{"formula": "bilayer of α-In2Se3-type In2Te3 (fourfold side down) sliding from AbBcA BaAcB to AbBcA CbBaC stacking", "case": "stacking order: bottom → top, anions: uppercase", "xc": "DFT-LDA", "remark": "not checked against measurements; a layer's own planes slip at some shifts, so it may keep its form only by symmetry", "lattice constant set equal to that of the freestanding monolayer [angstrom]": 4.264}
{"formula": "amorphous InZnO_x (In/Zn = 5/1)", "case": "O atom (bonded to 4 In; 2.91 Å from the defect) at an O vacancy (charge +2; the missing O was bonded to 3 In; nearest metals In at 2.3 Å, In at 2.5 Å, In at 2.8 Å, In at 3.2 Å and In at 3.2 Å)", "xc": "HSE06 on r²SCAN geometries", "remark": "such values missed their lab check; a learned potential made the glass", "electric quadrupole coupling constant C_Q of the O-17 nucleus [MHz]": 2.93}
{"formula": "HfSi2", "sg": "Cmcm", "case": "free-standing 1.7 nm thick (010) film, 11 atomic layers, both faces Si-terminated and cut 2.10 Å above the next Hf layer, 300 K, current along [001]", "xc": "r2SCAN meta-GGA", "remark": "not checked against measurements", "ballistic conductance normalised to width [G₀/nm]": 11.9, "conductance per unit cross-section in the ballistic limit [×10¹⁵ S/m²]": 0.544, "(G_bal/A)/(G_bal/A)_bulk": 1.30, "relative conductivity σ/σ_bulk (constant-τ approximation, same τ for both)": 1.17}
{"formula": "titanium trialuminide", "sg": "I4/mmm, #139", "case": "Nb(Al), lowest-energy inequivalent site", "xc": "PBEsol on r²SCAN geometries", "remark": "not checked against measurements", "solution energy of Nb relative to bulk Nb and bulk Al [eV]": 0.62}